Calculated properties

La2TeI2 (space group No. 166) / GGA-PBEsol / ω_log 7.3 meV / London penetration depth λL in the clean limit 85 nm / superconducting coherence length in the clean limit 3193 nm / λ⟨ω²⟩ 39 meV²
RbZn2Sb2 (space group No. 139) / GGA-PBEsol / ω_log 5.6 meV / λ⟨ω²⟩ 34 meV²